{"compound": "wurtzite CdSe", "space_group": "P6_3mc, hexagonal", "method": "r2SCAN", "lowest optical phonon frequency at Γ (imaginary shown as negative) [cm-1]": 32.08}
{"compound": "MnFe2Ni2", "space_group": "P4/mmm", "method": "PET-OMat-S (machine-learned potential)", "lowest optical phonon frequency at Γ (imaginary shown as negative) [cm-1]": 70.04}
{"compound": "LuSbO4", "space_group": "P2_12_12, orthorhombic", "method": "PW91", "remark": "doubtful: it relaxed to a cell whose proportions differ from the given one's by over 8%", "lowest optical phonon frequency at Γ (imaginary shown as negative) [cm-1]": 53.89}
{"compound": "MoSSe", "system": "sheet, -3% biaxial strain in its plane", "method": "PET-OMat-S (machine-learned potential)", "lowest optical phonon frequency at Γ (imaginary shown as negative) [cm-1]": 137.1}
{"compound": "zinc-blende GaP", "space_group": "F-43m", "system": "-1% uniaxial strain along [110]", "method": "LDA", "lowest optical phonon frequency at Γ (imaginary shown as negative) [cm-1]": 369.1}
{"compound": "2H-SiC", "space_group": "P63mc", "system": "started as wurtzite", "method": "PBE+D3(BJ)", "lowest optical phonon frequency at Γ (imaginary shown as negative) [cm-1]": 256.1, "average high-frequency dielectric constant": 7.020, "measured": "electronic permittivity 6.51 (2H, in the basal plane)"}
{"compound": "SrCaTi2O6", "space_group": "I-42m", "system": "-2.4% biaxial strain in the (001) plane", "method": "r²SCAN+D3(BJ)-ATM", "lowest optical phonon frequency at Γ (imaginary shown as negative) [cm-1]": -92.18, "average high-frequency dielectric constant": 5.632, "long-wavelength refractive index n∞ averaged over polarisation directions": 2.373, "refractive index difference ne − no": -0.027}
{"compound": "V3Nb3CN5", "space_group": "Cm", "method": "PET-OMAD-S (machine-learned potential)", "lowest optical phonon frequency at Γ (imaginary shown as negative) [cm-1]": 180.9}
{"compound": "cubic perovskite CdCsF3", "method": "PET-MAD-S 1.6+D3(BJ) (machine-learned potential)", "lowest optical phonon frequency at Γ (imaginary shown as negative) [cm-1]": 83.82}
{"compound": "chalcopyrite InAgTe2", "method": "LDA", "lowest optical phonon frequency at Γ (imaginary shown as negative) [cm-1]": 32.04}
{"compound": "GaNbO4", "space_group": "P-4m2", "method": "MACE-MPA-0+D3(BJ) (machine-learned potential)", "lowest optical phonon frequency at Γ (imaginary shown as negative) [cm-1]": 63.39}
{"compound": "cooperite (PtS)", "system": "under biaxial strain of +1% in the (100) plane", "method": "GFN1-xTB (tight binding)", "lowest optical phonon frequency at Γ (imaginary shown as negative) [cm-1]": 75.20}